With LDA, we obtain for TiO2 (rutile phase, 8-f.u. supercell, 1 Ti replaced with Sn) (coherent epitaxial (101) film on IrO2 substrate, space group P-1, parent rutile axes, single-domain state at 0 K, strain held fixed) (remark: the same calculation in r2SCAN+rVV10 missed its lab check; for one orientation of the dopants; undoped rutile TiO2 comes out much too soft) a mean static permittivity of 224, a static permittivity normal to the film of 251, a static permittivity along a of 324, a static permittivity along b of 192 and a static permittivity along c of 157.
With r2SCAN with spin–orbit coupling + Boltzmann transport with a constant mean free path, we obtain for BaGa4 (No. 139) (geometry optimized at the r²SCAN level) (remark: not checked against measurements) a transverse orbital magnetoresistance Δρ/ρ (averaged over three axes, with field times mean free path at 100 T nm) of 4.6 %, a transverse orbital magnetoresistance Δρ/ρ (averaged over three axes, with field times mean free path at 1000 T nm) of 73 %, a longitudinal orbital magnetoresistance Δρ/ρ (averaged over three axes, with field times mean free path at 100 T nm) of 2.7 % and a longitudinal orbital magnetoresistance Δρ/ρ (averaged over three axes, with field times mean free path at 1000 T nm) of 30 %.
Calculations on HI_ads → H_ads + I_ads on NiSi2(111), Si-terminated with rev-vdW-DF2 yield a I-H distance in the transition state (breaking bond) of 1.82 Å, a magnitude of the transition state's imaginary frequency (rigid slab) of 287 cm-1, a net Bader charge on the adsorbate in the transition state of -0.15 e and a zero-point correction to the forward barrier of -0.09 eV.
With HISS, we obtain for an N dangling bond (backed by two Si) near the interface of Si3N4 on the polar faces of GaN (3.3 Å into the amorphous Si3N4 from interface 1, the Ga face, (0001), of GaN against Si3N4, Fermi level at the VBM of GaN, against H2 molecules) (remark: one site in one model; not checked against measurements) a formation energy from the H-passivated site (charge +1) of 2.28 eV and a formation energy from the H-passivated site (charge 0) of 2.60 eV.
Calculations on an O atom (bonded to H and O, and to Mo of the surface; donating an H bond to O) of intact adsorbed H2O2 on p(2×1)-O/Mo(110) (0.5 ML, threefold hollow) (surface coverage 0.89 nm⁻²) with RPBE ΔSCF on r2SCAN+rVV10 geometries (remark: not checked against measurements; at best metastable, as a reacted form is lower) yield a core-level O 1s binding-energy shift (relative to O bonded to H and O in gaseous H2O2, after adding the adsorbate-free surface's work function) of -2.94 eV.
With HSE06 on r2SCAN+rVV10 geometries, we obtain for Si-doped monoclinic HfO2 (P21/c) with 6.25% of cation sites doped and uncompensated O vacancies on 3.12% of O sites (cell and ions relaxed to zero stress, single Hf30Si2O62 SQS cell) (remark: not checked against measurements) a calculated band gap (counting any defect levels) of 3.1 eV.
Calculations on the reaction [CH3O3S]* + HfCl4 → Cl* + [CH3O3S]HfCl3 at a full inhibitor layer of methanesulfonic acid (bound by MeSO3H + OH* → CH3SO3* + H2O; 3.4 per nm²), less one molecule per cell, on OH-terminated amorphous SiO2 (4.1 OH nm⁻²) (slab cell with a surface area of 1.45 nm²) with HSE06-D3(BJ)//r2SCAN+rVV10 (remark: not checked against measurements; an unconfirmed saddle; one patch of a glass that a learned potential made; the slab has a lower form) yield a transition-state energy (relative to the separated reactants) of -0.14 eV and an activation barrier (from the adsorbed state) of 1.12 eV.
Calculations on the gas-phase dissociation Mo(O)Et → MoEt + O with PBE0-D3(BJ)//ωB97X-D3(BJ) (remark: not checked against measurements) yield a bond dissociation energy at 0 K of 5.86 eV.
With B3LYP-D4/C-PCM, we obtain for the second intermediate in the aqueous cleavage of the Ge-Ge bond of Ge(OH)3-GeH3 (a cluster model of germanium) by F⁻ (3 further explicit waters, etchant at 1 mol/L, associative path; at this point: with the bond broken and a new group on the center) a Ge-Ge distance (bond to the leaving group) of 4.223 Å, a Ge-F distance (new bond) of 1.765 Å and an angle between the new bond and the bond to the leaving group of 97 degrees.
With r2SCAN ΔSCF on HSE06 geometries, we obtain for an O atom (bonded to 2 Hf at 2.10 to 2.27 Å and 2 Zr at 2.13 to 2.26 Å; 5.4 Å into the orthorhombic Hf0.5Zr0.5O2 from the interface) in a stack of orthorhombic Hf0.5Zr0.5O2(100) on amorphous Al2O3 (remark: atoms' shifts narrowly missed their lab check; one small model of the interface; the alloy is an ordered stand-in) a core-level O 1s binding-energy shift (relative to the mean line inside the orthorhombic Hf0.5Zr0.5O2) of 0.21 eV.
With HSE06, we obtain for an N vacancy near the SiO2/Si3N4 interface (distance to interface 2 = 6.2 Å, in a-Si3N4, Si coordination number 3) (remark: one site in one model; a metastable level; this method missed its lab check) a transition level above valence band of amorphous SiO2 (-2/-3) of 5.57 eV and a transition level below conduction band of amorphous SiO2 (-2/-3) of 1.91 eV.
With r2SCAN, we obtain for a Zn atom (bonded to 4 O; 2.96 Å from the defect) at an O vacancy holding two H (charge 0; as two H on metals; the missing O was bonded to 1 In and 2 Ga; nearest metals Ga at 2.0 Å, Ga at 2.0 Å, In at 2.4 Å, Zn at 2.9 Å and Zn at 3.0 Å) in a-InGaZnO4 (remark: not checked against measurements; a learned potential made the glass; with the core hole its sign may differ) an initial-state Zn 1s binding-energy shift (relative to its element's mean in the defect-free film) of 0.10 eV and an initial-state Zn 1s binding-energy shift (relative to the same atom without the defect) of 0.04 eV.
With PBEsol (partly with r2SCAN force constants), we obtain for zinc-blende CdTe (F-43m) a highest phonon frequency of 4.87 THz, a direction-averaged slow transverse sound speed of 1.49 km/s, a direction-averaged fast transverse sound speed of 1.81 km/s and a direction-averaged longitudinal sound speed of 3.26 km/s.
With DLPNO-CCSD(T)/CBS//B3LYP-D4 plus ωB97M-V/SMD solvation, we obtain for the formation of H2O and SiH2(OH)(OSiH2OH) from H2O2 and SiH2(OH)(SiH2OH) in aqueous solution (1 M undissociated species in pure water, implicit solvent only) (remark: checked against only a few measurements) a Gibbs energy of reaction at 25 °C of -580.9 kJ/mol.
With r2SCAN+rVV10, we obtain for (1,3-cyclohexadiene)(p-cymene)ruthenium adsorbed on Si(100)-(2×1) with H-Si-Si-H surface dimers (one H per dimer atom) (slab cell with a surface area of 1.18 nm²) (remark: crowded by its periodic images) a shortest distance from the molecule's H to the surface's H of 2.16 Å.
Calculations on monoclinic (P21/c) HfO2 with Fe on 12.5% of the cation sites and compensating vacancies on 3.12% of the O sites (stress-free, one quasi-random Hf28Fe4O62 cell) with r2SCAN (remark: not checked against measurements) yield a shortest edge of the pseudocubic cell of 5.106 Å, a middle edge of the pseudocubic cell of 5.147 Å and a longest edge of the pseudocubic cell of 5.295 Å.